At the r2SCAN shifted to the HSE06 gap level, C2 O6 Rb2 Rh1 (C2/m, monoclinic) shows a calculated absorption threshold measured from the band-gap energy of 0.02 eV, a photon energy hν at the 10 per micron onset of direct absorption of 2.95 eV, a 589 nm absorption coefficient due to k-conserving transitions of 0.00 per μm and an ideal solar cell efficiency for a 0.5 μm thick absorber with direct absorption only of 6.0 %. According to r2SCAN, In8 La3 Mg3 (Immm, orthorhombic) has a lightness in the CIE L*a*b* color space of 82, a color coordinate a* of 1, a b* value of -1 and a C* value in CIELAB color space of 2. According to r2SCAN+rVV10, Ba1 Ca1 Eu1 Sb2 (Cmc2<sub>1</sub>, orthorhombic) has a calculated band-gap energy (incl. SOC) of 0.00 eV. At the r2SCAN+U level, As2 Co2 Cu1 O8 (P-1, triclinic) shows a ΔH<sub>f</sub> of -1.4 eV atom⁻¹. At the r2SCAN level, Hf2NiB2 (Cmmm) shows a resistivity × MFP, worst axis of 43.3 ×10⁻¹⁶ Ω m². According to r2SCAN, RuAl14 (P42/mnm) has an imaginary part of the dielectric constant due to interband transitions at 3 eV of 16 and an imaginary part of the dielectric constant due to interband transitions at 5 eV of 4.0. At the r2SCAN+U+rVV10 level, Ag1 Cs1 Fe2 I8 (P-3, trigonal) shows a m<sub>e</sub>* of 9.60 m_e. At the r2SCAN+rVV10 level, Br5 Cs1 Tl2 Zn1 (I4/mcm, tetragonal) shows a hole eff. mass (ab plane) of 1.1 m_e and an effective mass of holes in the c direction of 6.2 m_e. At the r2SCAN level, Ca1 H8 Mg2 Os1 (P-3m1, trigonal) shows a calculated smallest direct gap including spin–orbit coupling (SOC) of 3.75 eV. At the r2SCAN level, Cr1 Fe1 Ge1 Mn1 (F-43m, cubic) shows a magnetic moment of 0.3 Bohr magnetons per atom. According to r2SCAN+rVV10, Ca1 Cl6 Ge1 Na2 (R3, rhombohedral) has an average QTAIM atomic volume of Na of 9.2 Å^3, an average QTAIM atomic volume of Ca of 13.2 Å^3, an average QTAIM atomic volume of Ge of 16.6 Å^3 and an average QTAIM atomic volume of Cl of 33.5 Å^3. According to r2SCAN, Al8 Ce1 Mn4 (I4/mmm, tetragonal) has a magnetic moment of 0.0 Bohr magnetons per atom.